formula & case & theory & remark & result \\
\hline
SiH$_{3}$CH$_{3}$* → CH$_{3}$* + SiH$_{3}$* over NiSi(111) terminated by Ni and Si, Cl precoverage 6.9 nm⁻² & A = 1.16 nm² & rev-vdW-DF2 & this method missed its lab check on clean surfaces' barriers; the barrier may be too high, as the path starts above the reactants' lowest state; the saddle has no imaginary mode on a rigid slab; the layer rearranges into a higher form than its reference, and a lower one may exist; the clean surface was searched harder than the layer; it binds differently on the clean surface & transition-state destabilisation relative to the clean surface, both energies referenced to the gas (positive = less stable) 0.65 eV \\
amorphous In-Ga-O with In:Ga = 2:1 & O atom (bonded to 2 In and 1 Ga; 2.85 Å from the defect) at an O vacancy (charge +2; the missing O was bonded to 2 In and 1 Ga; nearest metals Ga at 2.0 Å, In at 2.3 Å, In at 2.5 Å, Ga at 2.7 Å and In at 3.0 Å) & DFT (r2SCAN) & not checked against measurements; a learned potential made the glass; without the cell's charged background, about 0.2 eV higher per unit of positive charge; with the core hole its sign may differ & O 1s XPS binding energy shift (initial-state approximation) referenced to the mean of all O sites in the defect-free film -0.08 eV; O 1s BE shift (initial state only, same atom, defective minus pristine) 0.14 eV \\
charge-compensated Ho-doped tetragonal ZrO$_{2}$ (P42/nmc) with Ho on 12.5% of cation sites and vacancies on 3.12% of O sites & σ = 0, single SQS configuration, Zr$_{28}$Ho$_{4}$O$_{62}$ & DFT-PBEsol & the same calculation in r2SCAN+rVV10 missed its lab check & tr(ε^S)/3 (static, relative) 38.9; minimum principal static dielectric constant (clamped, constant strain) 29.7; intermediate principal value of the clamped static dielectric tensor 38.8; highest principal component of the static clamped-strain permittivity 48.1 \\
O$_{2}$(ads) → 2 O(ads) on the Rh(111) surface with a preadsorbed Me-amd coverage of 2.5 nm⁻² & 1.57 nm² cell, Me-amd: N,N'-dimethylacetamidinate & harmonic transition-state theory on r2SCAN+rVV10//rev-vdW-DF2 & the same calculation in rev-vdW-DF2 missed its lab check on clean surfaces' barriers; any barrier to entering the layer is left out; the slab's lower magnetic state isn't used & decadic logarithm of the reactive sticking coefficient at 300 °C in the absence of blocking by the layer 0.0 \\
elementary step SiH$_{2}$I$_{2}$* → SiH$_{2}$I* + I* on the I-precovered (6.1 per nm²) Si-terminated NiSi$_{2}$(111) surface & A = 1.15 nm² & harmonic transition-state theory on RPBE//rev-vdW-DF2 & - & log10 k$_{b}$ (s⁻¹ per site, unit coverages) at 300 °C 9.4; decadic logarithm of the reactive sticking coefficient at 300 °C in the absence of blocking by the layer -21.3 \\
CdTe (F-43m) with Cu on 6.25% of the Cd sites (9.0×10²⁰ cm⁻³) & periodic array of neutral dopants, at the undoped r2SCAN+rVV10 lattice, no spin-orbit coupling & TASK on r2SCAN geometries & not checked against measurements & spectral weight of the unfolded band at the Fermi surface 62 %; Cu contribution to the band at the Fermi level 25 %; wavefunction weight of the undoped band on the replaced atom at k$_{F}$ 1.1 % \\
a-InGaZnO (In:Ga:Zn = 2:1:3) & Ga atom (bonded to 5 O; 3.39 Å from the defect) at an O vacancy (charge +2; the missing O was bonded to 3 In and 1 Zn; nearest metals In at 2.3 Å, In at 2.3 Å, In at 2.4 Å, Zn at 2.8 Å and Zn at 3.3 Å) & DFT (r2SCAN) & not checked against measurements; a learned potential made the glass; without the cell's charged background, about 0.2 eV higher per unit of positive charge; with the core hole its sign may differ & Ga 1s XPS binding energy shift (initial-state approximation) referenced to the mean of all Ga sites in the defect-free film 0.05 eV; Ga 1s BE shift (initial state only, same atom, defective minus pristine) -0.13 eV \\
bare GaN(10$\bar{1}$0) & reaction NH3(g) → NH2* + H* (dissociative adsorption; NH2 goes to the Sc atom and H to the N atom) at two bonded surface atoms (bare Sc and bare N), surface supercell of 1.32 nm² & HSE06-D3(BJ)//r2SCAN+rVV10 & r2SCAN+rVV10 missed its lab check on barriers & barrier height referenced to the adsorbed state 0.73 eV; apparent barrier referenced to separated reactants -0.89 eV; E$_{a}$,rev 1.06 eV \\
diamond cubic elemental silicon & defect pair of a sodium interstitial and a substitutional gold impurity ($\mathrm{Na_{i}}$–$\mathrm{Au_{Si}}$), charge -2, atom: Na with 9 Si at 2.52 to 2.76 Å and 1 Au at 2.55 Å, part of the defect & r2SCAN ΔSCF & such values missed their lab check, which had only other elements; one k-point can split like atoms by about 0.3 eV & ΔE$_{B}$(Na 1s) relative to Na_i (q = +1) -1.66 eV; initial-state term of ΔE$_{B}$(Na 1s) (reference: interstitial Na, defect charge +1) -1.58 eV; final-state contribution to the Na 1s core-level shift relative to interstitial Na in charge state +1 -0.08 eV \\
CH$_{3}$CH$_{2}$OH adsorbed on Mo(110) already carrying 3.6 PF$_{3}$ adsorbates per square nanometre & A = 1.12 nm² & r2SCAN+rVV10//rev-vdW-DF2 & the same calculation in rev-vdW-DF2 missed its lab check on clean surfaces & adsorption energy E$_{ads}$ (negative = bound) -1.29 eV; ΔE$_{ads}$ relative to the clean surface (positive = weaker adsorption) -0.21 eV \\
SnSSe (S-Sn-Se from the bottom) on SnS$_{2}$ bilayer midway between AbC AcB and AbC BaC stacking & registry given bottom first, anions in caps, strained to a shared lattice constant a & optB86b-vdW & not checked against measurements; sensitive to the choice of valence shells & total energy relative to the AbC AcB stacking 18.08 meV per unit cell; interlayer spacing d (between the facing atomic planes) 3.062 Å \\
gaseous Cu(acac)(thf) & name: (acetylacetonato)(tetrahydrofuran)copper & ωB97M-V//ωB97X-D3(BJ) & the ion is at best metastable & weight of Cu-centered 4s orbitals in the fragmented anion's excess-electron orbital 78 %; proportion of the fragmented anion's extra-electron orbital not accounted for by shells occupied in the isolated atoms 14 %; root-mean-square (RMS) radius of the attached electron's orbital in the fragmented anion 2.3 Å \\